Calculated properties

Task: estimate the DFT-r2SCAN result for rhombohedral N8 Zr7 (0001) [R$\bar{3}$m].
Answer: surface energy 0.49 J/m2

Q: What does DFT-r2SCAN give for the point defect V$_{\mathrm{O}}^{×}$ in orthorhombic Mn1 O6 Ti2 [Pbcn]?
A: The change of the net moment by a vacancy is 2 μB.

Task: estimate the DFT-r2SCAN result for TaMnSi [Pnma].
Answer: formation energy -0.57 eV/atom

Q: What does r2SCAN+rVV10 give for RbLuO2 [P63/mmc]?
A: The net magnetic moment is 0.00 μB/atom.

Q: What does DFT-r2SCAN give for tetragonal K2 Mg1 Si1 Te4 [I$\bar{4}$2m]?
A: The density is 3.99 g/cm³, the energy above competing phases is -14 meV/atom and the cohesive energy is 3.03 eV/atom.

Task: estimate the DFT-r2SCAN result for cubic B1 Pd8 [Fm$\bar{3}$m].
Answer: density 11.12 g/cm³, cohesive energy 4.45 eV/atom and states at Fermi level 0.85 per eV per atom

Task: estimate the r2SCANh result for orthorhombic Mo1 O32 Sn11 Ti4 [Fmmm] (remark: the magnetic order is undecided).
Answer: net magnetic moment 0.04 μB/atom

Task: estimate the DFT-r2SCAN result for β-ZrSi (010) (remark: on (010), nearest to Zr).
Answer: energy of CH4's fragments side by side in r2SCAN -0.20 eV